DFT results

Q: What does r²SCAN give for cubic trizirconium tetranitride (+1% (001) biaxial strain)?
A: The energy relative to the unstrained structure is 2.608 meV/atom and the average in-plane stress (tensile positive) is 3.621 GPa.

Task: estimate the LDA result for α-GeTe (space group R3m) (-2.4% biaxial strain in the (10-10) plane, other dimensions held).
Answer: energy relative to the unstrained structure 12.76 meV/atom and average in-plane stress (tensile positive) -3.445 GPa

Task: estimate the GGA-PBEsol result for Al₂GaInP₄ (space group Amm2) (ε_biax = +1% in the (001) plane, all other strains zero).
Answer: energy relative to the unstrained structure 2.212 meV/atom and average in-plane stress (tensile positive) 1.743 GPa

Q: What does r2SCAN+D4 give for Zn₂HgMgS₄ (space group R3m) (-1.2% (0001) biaxial strain)?
A: The energy relative to the unstrained structure is 2.334 meV/atom and the average in-plane stress (tensile positive) is -1.459 GPa.

Q: What does r2SCAN+rVV10 give for cubic perovskite strontium metasilicate (under uniaxial strain of +3% in the [110] direction)?
A: The energy relative to the unstrained structure is 10.60 meV/atom and the axial stress under uniaxial loading (tensile positive) is 11.41 GPa.

Task: estimate the LDA result for GaIn₂P₃ (space group I4̄m2) (-0.75% (001) biaxial strain).
Answer: energy relative to the unstrained structure 0.982 meV/atom and average in-plane stress (tensile positive) -0.820 GPa

Q: What does PET-MAD-S 1.6 (machine-learned potential) give for Ni₂ZrMg (space group Fm3̄m) (sheared by +2.25% between the [001] and [110] axes)?
A: The energy relative to the unstrained structure is 1.175 meV/atom and the τ is 1.140 GPa.

Q: What does r²SCAN give for Ag2ZnSnS4 (space group I-42m) (-1% biaxial strain in the (110) plane)?
A: The energy relative to the unstrained structure is 1.504 meV/atom and the average in-plane stress (tensile positive) is -1.054 GPa.

Q: What does CHGNet 0.3.0 (machine-learned potential) give for stannous sulfide (space group Pnma) (under uniaxial strain of +1.2% in the [001] direction) (remark: doubtful: it relaxed to a cell whose proportions differ from the given one's by over 8%)?
A: The energy relative to the unstrained structure is 0.086 meV/atom and the axial stress under uniaxial loading (tensile positive) is 0.098 GPa.

Q: What does LDA give for ordered Ga₀.₅Al₀.₅As (space group P3m1) (+1.5% (0001) biaxial strain)?
A: The energy relative to the unstrained structure is 4.880 meV/atom and the average in-plane stress (tensile positive) is 2.444 GPa.

Q: What does r²SCAN give for ordered Ge₀.₂₅Si₀.₇₅ (space group P3m1) (+2.4% (0001) biaxial strain)?
A: The energy relative to the unstrained structure is 16.20 meV/atom and the average in-plane stress (tensile positive) is 5.067 GPa.

Q: What does r2SCAN+D3(BJ) give for 3R-moly disulfide (ε_biax = -2.4% in the (0001) plane, all other strains zero)?
A: The energy relative to the unstrained structure is 20.75 meV/atom and the average in-plane stress (tensile positive) is -7.891 GPa.